DFT results

r2SCAN+rVV10 predicts that the Fd-3m LiGa(111)/R-3m CaUO4(01-12) interface (remark: this method failed a lab check: work of separation) has a work of separation of 1.06 J/m². r2SCAN+rVV10 predicts that the I4/mcm Pt3Ge(112)/Pnma Sb2S3(100) interface has a shortest distance across of 2.30 Å and an interface dipole of 0.32 eV.